Computed values

| formula | system | method | remark | number of contacts per unit area between film Zr and electrode Co atoms [per nm²] | minimum distance between Zr in the film and Co in the electrode [Å] | average Zr(film)–Co(electrode) bond length [Å] |
|---|---|---|---|---|---|---|
| CoSi2(111)/Pca2_1-ZrO2(111)/CoSi2(111) junction in short circuit with Si termination of both electrodes | 6 cation planes thick, fluorite-type CoSi2 strained to fit the film, abrupt single-domain model, polarization counted from cubic fluorite, at the interface that the polarization points toward | r2SCAN+rVV10 | not checked against measurements | 6.6 | 3.08 | 3.24 |